DFT (r2SCAN) run on Mo-site P at the symmetric tilt grain boundary with (103) boundary plane and [010] tilt axis in C11b MoSi₂, substituting on the most open Mo site, one solute atom per 0.99 nm² (remark: not checked against measurements) finished: segregation energy from a substitutional site in bulk MoSi2 (negative if bound) = -1.49 eV